Calculated properties

Crystal  Functional  Stretched Si-Cl bond length in the TS geometry (bond breaking) [Å]  abs(ν_imag) at the TS, rigid slab [cm-1]  net QTAIM charge on the adsorbate in the transition state [e]  Zero-point vibrational energy correction to the forward reaction barrier [eV]
the reaction SiCl2F* → SiClF* + Cl* on Mo/Si-terminated tetragonal MoSi2(110)  rev-vdW-DF2  2.92  66  -0.62  -0.01